First-principles data

According to r2SCAN+rVV10 on rev-vdW-DF2 geometries, an ordered monolayer of the carboxylic acid C7H6O2 (R-COOH → RCOO* + H*, R = phenyl, H* on a surface anion) on unmodified RuO$_{2}$ (110) surface (molecular coverage 5.1 nm⁻², 2 per periodic cell) (remark: not checked against measurements; r2SCAN+rVV10's magnetism here may be an artefact; not every molecule is bonded to the surface; protons moved, so the layer isn't quite the equation's product; without spin, though the layer may be magnetic) has an energy of reaction per attached molecule starting from the unfunctionalised substrate and the gas (negative if downhill) of -2.28 eV.
According to r2SCAN+rVV10 on rev-vdW-DF2 geometries, an ordered monolayer of the phosphonic acid C12H11O3P (R-PO(OH)2 → RPO3H* + H*, R = biphenyl-4-yl, H* on a surface anion) on pristine (10-10) surface of wurtzite ZnO (molecular coverage 2.98 nm⁻², 1 per periodic cell) (remark: not checked against measurements) has an energy of reaction per attached molecule starting from the unfunctionalised substrate and the gas (negative if downhill) of -4.08 eV.
At the optB88-vdW on rev-vdW-DF2 geometries level, an ordered monolayer of the thiol C6H6S (R-SH → RS* + ½ H2, R = phenyl) on unmodified ZrN (100) surface (molecular coverage 4.77 nm⁻², 2 per periodic cell) (remark: not checked against measurements) shows an energy of reaction per attached molecule starting from the unfunctionalised substrate and the gas (negative if downhill) of -2.27 eV.
At the r2SCAN+rVV10 on rev-vdW-DF2 geometries level, an ordered monolayer of the carboxylic acid C8H8O2 (R-COOH → RCOO* + ½ H2, R = benzyl) on bare Ta(110) (5.21 molecules per nm², 2 per cell) (remark: not checked against measurements; a carboxylate has bent over, and binds through its carbon too) shows an energy of reaction per attached molecule starting from the unfunctionalised substrate and the gas (negative if downhill) of -3.62 eV.
At the r2SCAN+rVV10 on rev-vdW-DF2 geometries level, an ordered monolayer of the thiol C18H38S (R-SH → RS* + ½ H2, R = octadecyl) on bare (111)-oriented nickel surface (molecular coverage 4.81 nm⁻², 1 per periodic cell) (remark: not checked against measurements) shows an energy of reaction per attached molecule starting from the unfunctionalised substrate and the gas (negative if downhill) of -3.26 eV and a bare-substrate work function of 5.00 eV.
At the optB88-vdW on rev-vdW-DF2 geometries level, an ordered monolayer of the sulfonic acid C6H6O3S (R-SO3H → RSO3* + ½ H2, R = phenyl) on bare TiN(100) (4.48 molecules per nm², 2 per cell) (remark: not checked against measurements) shows an energy of reaction per attached molecule starting from the unfunctionalised substrate and the gas (negative if downhill) of -3.05 eV.
According to rev-vdW-DF2, an ordered monolayer of the phosphonic acid C11H25O3P (R-PO(OH)2 → RPO3H* + H*, R = undecyl, H* on a surface anion) on unmodified AlN (10-10) surface (molecular coverage 4.32 nm⁻², 2 per periodic cell) (remark: not checked against measurements; protons moved, so the layer isn't quite the equation's product; the molecules pull a cation off the surface, and may etch it) has an energy of reaction per attached molecule starting from the unfunctionalised substrate and the gas (negative if downhill) of -6.42 eV and an areal reaction energy ΔE/A (uncoated surface and gas as reference, ΔE < 0 favorable) of -27.7 eV/nm².
At the r2SCAN+rVV10 on rev-vdW-DF2 geometries level, an ordered monolayer of the carboxylic acid C9H18O2 (R-COOH → RCOO* + H*, R = octyl, H* on a surface anion) on unmodified GaN (10-10) surface (molecular coverage 4.06 nm⁻², 2 per periodic cell) (remark: not checked against measurements) shows an energy of reaction per attached molecule starting from the unfunctionalised substrate and the gas (negative if downhill) of -3.90 eV.
According to rev-vdW-DF2, an ordered monolayer of the phosphonic acid C12H11O3P (R-PO(OH)2 → RPO3H* + ½ H2, R = biphenyl-4-yl) on bare Ag(111) (4.63 molecules per nm², 2 per cell) (remark: not checked against measurements) has an energy of reaction per attached molecule starting from the unfunctionalised substrate and the gas (negative if downhill) of -1.74 eV, an areal reaction energy ΔE/A (uncoated surface and gas as reference, ΔE < 0 favorable) of -8.0 eV/nm² and a bare-substrate work function of 4.78 eV.
At the BEEF-vdW on rev-vdW-DF2 geometries level, an ordered monolayer of the sulfonic acid C10H5F17O3S (R-SO3H → RSO3* + H*, R = 1H,1H,2H,2H-perfluorodecyl, H* on a surface anion) on pristine (110) surface of rutile SnO$_{2}$ (molecular coverage 2.33 nm⁻², 1 per periodic cell) (remark: not checked against measurements; sensitive to the slab's thickness) shows an energy of reaction per attached molecule starting from the unfunctionalised substrate and the gas (negative if downhill) of -3.40 eV.
According to optB88-vdW on rev-vdW-DF2 geometries, an ordered monolayer of the carboxylic acid C7HF5O2 (R-COOH → RCOO* + ½ H2, R = pentafluorophenyl) on unmodified NiAl (110) surface (molecular coverage 3.46 nm⁻², 2 per periodic cell) (remark: not checked against measurements) has an energy of reaction per attached molecule starting from the unfunctionalised substrate and the gas (negative if downhill) of -2.23 eV.
At the rev-vdW-DF2 level, an ordered monolayer of the carboxylic acid C7H6O2 (R-COOH → RCOO* + ½ H2, R = phenyl) on bare (111)-oriented platinum surface (molecular coverage 4.28 nm⁻², 2 per periodic cell) (remark: not checked against measurements) shows an energy of reaction per attached molecule starting from the unfunctionalised substrate and the gas (negative if downhill) of -0.59 eV, an areal reaction energy ΔE/A (uncoated surface and gas as reference, ΔE < 0 favorable) of -2.5 eV/nm² and a bare-substrate work function of 5.99 eV.
According to rev-vdW-DF2, an ordered monolayer of the phosphonic acid C4H11O3P (R-PO(OH)2 → RPO3* + H2, R = butyl) on bare Cu(111) (5.21 molecules per nm², 2 per cell) (remark: not checked against measurements; the molecules pull a cation off the surface, and may etch it) has an energy of reaction per attached molecule starting from the unfunctionalised substrate and the gas (negative if downhill) of -0.68 eV and an areal reaction energy ΔE/A (uncoated surface and gas as reference, ΔE < 0 favorable) of -3.5 eV/nm².
According to BEEF-vdW on rev-vdW-DF2 geometries, an ordered monolayer of the thiol C4H10S (R-SH → RS* + ½ H2, R = butyl) on bare Ru(10-10) (4.36 molecules per nm², 1 per cell) (remark: not checked against measurements) has an energy of reaction per attached molecule starting from the unfunctionalised substrate and the gas (negative if downhill) of -2.23 eV and a bare-substrate work function of 4.96 eV.
At the BEEF-vdW on rev-vdW-DF2 geometries level, an ordered monolayer of the phosphonic acid C11H26NO3P (R-PO(OH)2 → RPO3H* + ½ H2, R = 11-aminoundecyl) on bare (111)-oriented iridium surface (molecular coverage 4.49 nm⁻², 2 per periodic cell) (remark: not checked against measurements; a thicker slab probably binds a little more strongly) shows an energy of reaction per attached molecule starting from the unfunctionalised substrate and the gas (negative if downhill) of -1.54 eV.
According to rev-vdW-DF2, an ordered monolayer of C6H6O (R-OH → RO* + ½ H2, R = phenyl) on bare (111)-oriented rhodium surface (molecular coverage 4.6 nm⁻², 2 per periodic cell) (remark: not checked against measurements) has an energy of reaction per attached molecule starting from the unfunctionalised substrate and the gas (negative if downhill) of -0.56 eV, an areal reaction energy ΔE/A (uncoated surface and gas as reference, ΔE < 0 favorable) of -2.6 eV/nm² and a bare-substrate work function of 5.46 eV.
According to rev-vdW-DF2, an ordered monolayer of the phosphonic acid C12H11O3P (R-PO(OH)2 → RPO3H* + ½ H2, R = biphenyl-4-yl) on unmodified RuAl (110) surface (molecular coverage 3.99 nm⁻², 2 per periodic cell) (remark: not checked against measurements; r2SCAN+rVV10's magnetism here may be an artefact) has an energy of reaction per attached molecule starting from the unfunctionalised substrate and the gas (negative if downhill) of -2.56 eV, an areal reaction energy ΔE/A (uncoated surface and gas as reference, ΔE < 0 favorable) of -10.2 eV/nm² and a bare-substrate work function of 4.94 eV.
According to optB88-vdW on rev-vdW-DF2 geometries, an ordered monolayer of the thiol C11H24OS (R-SH → RS* + H*, R = 11-hydroxyundecyl, H* on a surface anion) on pristine (110) surface of rutile TiO$_{2}$ (molecular coverage 2.61 nm⁻², 1 per periodic cell) (remark: not checked against measurements; sensitive to the slab's thickness) has an energy of reaction per attached molecule starting from the unfunctionalised substrate and the gas (negative if downhill) of -2.20 eV.
According to optB88-vdW on rev-vdW-DF2 geometries, an ordered monolayer of the phosphonic acid C6H7O3P (R-PO(OH)2 → RPO3H* + ½ H2, R = phenyl) on bare θ-TaN(0001), Ta termination (molecular coverage 3.36 nm⁻², 1 per periodic cell) (remark: not checked against measurements; the uncoated surface has a lower, rebuilt form; a packing that reacted further is lower, so the layer may not last) has an energy of reaction per attached molecule starting from the unfunctionalised substrate and the gas (negative if downhill) of -3.43 eV.
At the BEEF-vdW on rev-vdW-DF2 geometries level, an ordered monolayer of the amine C4H11N (R-NH2 → RNH2*, R = butyl) on bare (111)-oriented palladium surface (molecular coverage 5.09 nm⁻², 1 per periodic cell) (remark: not checked against measurements; r2SCAN+rVV10's magnetism here may be an artefact) shows an energy of reaction per attached molecule starting from the unfunctionalised substrate and the gas (negative if downhill) of -0.61 eV and a bare-substrate work function of 5.48 eV.
According to r2SCAN+rVV10 on rev-vdW-DF2 geometries, an ordered monolayer of the carboxylic acid C12H25NO2 (R-COOH → RCOO* + ½ H2, R = 11-aminoundecyl) on bare Au(111) (5.49 molecules per nm², 2 per cell) (remark: not checked against measurements; without the herringbone reconstruction) has an energy of reaction per attached molecule starting from the unfunctionalised substrate and the gas (negative if downhill) of -0.95 eV and a bare-substrate work function of 5.28 eV.
At the rev-vdW-DF2 level, an ordered monolayer of the thiol C7H8S (R-SH → RS* + ½ H2, R = benzyl) on bare Al(111) (3.63 molecules per nm², 1 per cell) (remark: not checked against measurements; a thicker slab binds a little more weakly) shows an energy of reaction per attached molecule starting from the unfunctionalised substrate and the gas (negative if downhill) of -1.59 eV and an areal reaction energy ΔE/A (uncoated surface and gas as reference, ΔE < 0 favorable) of -5.8 eV/nm².
At the optB88-vdW on rev-vdW-DF2 geometries level, an ordered monolayer of the carboxylic acid C7H6O2 (R-COOH → RCOO* + H*, R = phenyl, H* on a surface anion) on bare MgO(100) (3.25 molecules per nm², 2 per cell) (remark: not checked against measurements) shows an energy of reaction per attached molecule starting from the unfunctionalised substrate and the gas (negative if downhill) of -1.92 eV.
According to rev-vdW-DF2, an ordered monolayer of the carboxylic acid C19H38O2 (R-COOH → RCOO* + ½ H2, R = octadecyl) on bare Nb(110) (4.34 molecules per nm², 1 per cell) (remark: not checked against measurements; a carboxylate has bent over, and binds through its carbon too) has an energy of reaction per attached molecule starting from the unfunctionalised substrate and the gas (negative if downhill) of -4.57 eV and an areal reaction energy ΔE/A (uncoated surface and gas as reference, ΔE < 0 favorable) of -19.9 eV/nm².
According to BEEF-vdW on rev-vdW-DF2 geometries, an ordered monolayer of the alkyne C20H38 (R-C≡CH → RCC* + ½ H2, R = octadecyl) on bare (0001)-oriented cobalt surface (molecular coverage 3.81 nm⁻², 1 per periodic cell) (remark: not checked against measurements) has an energy of reaction per attached molecule starting from the unfunctionalised substrate and the gas (negative if downhill) of -2.53 eV and a bare-substrate work function of 5.13 eV.
At the optB88-vdW on rev-vdW-DF2 geometries level, an ordered monolayer of the sulfonic acid C10H5F17O3S (R-SO3H → RSO3* + H*, R = 1H,1H,2H,2H-perfluorodecyl, H* on a surface anion) on bare β-Ga2O3(010) (2.91 molecules per nm², 2 per cell) (remark: not checked against measurements; the uncoated surface has a lower, rebuilt form) shows an energy of reaction per attached molecule starting from the unfunctionalised substrate and the gas (negative if downhill) of -4.07 eV.
According to BEEF-vdW on rev-vdW-DF2 geometries, an ordered monolayer of the thiol C12H26S (R-SH → RS* + H*, R = dodecyl, H* on a surface anion) on bare tetragonal SrTiO3(001), SrO-ended (3.3 molecules per nm², 1 per cell) (remark: not checked against measurements) has an energy of reaction per attached molecule starting from the unfunctionalised substrate and the gas (negative if downhill) of -1.91 eV.
According to r2SCAN+rVV10 on rev-vdW-DF2 geometries, an ordered monolayer of the phosphonic acid C4H11O3P (R-PO(OH)2 → RPO3H* + ½ H2, R = butyl) on bare CoSi2(111), ending in a Si-Co-Si trilayer (molecular coverage 4.1 nm⁻², 2 per periodic cell) (remark: not checked against measurements; a packing that reacted further is lower, so the layer may not last) has an energy of reaction per attached molecule starting from the unfunctionalised substrate and the gas (negative if downhill) of -2.52 eV.
At the BEEF-vdW on rev-vdW-DF2 geometries level, an ordered monolayer of the amine C6H7N (R-NH2 → RNH2*, R = phenyl) on pristine (110) surface of rutile GeO$_{2}$ (molecular coverage 3.74 nm⁻², 2 per periodic cell) (remark: not checked against measurements; sensitive to the slab's thickness; not every molecule is bonded to the surface) shows an energy of reaction per attached molecule starting from the unfunctionalised substrate and the gas (negative if downhill) of -1.12 eV.